{"compound": "NH2 on the clean, siloxane-closed (0001) surface of α-quartz SiO2", "system": "intact molecule, surface coverage 0.70 nm^-2", "method": "r²SCAN+rVV10", "remark": "not checked against measurements", "adsorption energy (negative if bound) [eV]": -0.17}